First-principles data

oxygen interstitial (O_i) in amorphous In-Ga oxide with In:Ga = 1:1, mean across sites by DD-PBE0 (remark: a learned potential made the glass; not checked against measurements; it may sooner change its charge at some sites; a lower hop is often missed) → lowest single-hop barrier (charge -2, the spare oxide ion moves on) 0.89 eV
H interstitial in amorphous In-Ga-Sn-O (In:Ga:Sn = 1:1:1), mean across sites by HSE06 (relaxed in HSE06) (remark: a learned potential made the glass; not checked against measurements; in r2SCAN it would probably ionise first at some sites) → easiest single-hop barrier for hydrogen migration among the metal cations, charge state -1 0.69 eV
oxygen interstitial (O_i) in amorphous In-Ga oxide with In:Ga = 2:1, mean across sites by DFT (r2SCAN) (remark: a learned potential made the glass; not checked against measurements; it may sooner change its charge at most sites; a lower hop is often missed) → lowest single-hop barrier (charge 0, the O-O bond passes to another pair of O) 0.99 eV
vacant O site in amorphous Ga–Sn–Zn oxide (Ga:Sn:Zn = 1:2:4), O coordination 1 Sn + 3 Zn, mean of 4 sites by hybrid DFT (HSE06) (remark: a learned potential made the glass; not checked against measurements) → lowest single-hop migration barrier of the vacancy in charge state +2 0.62 eV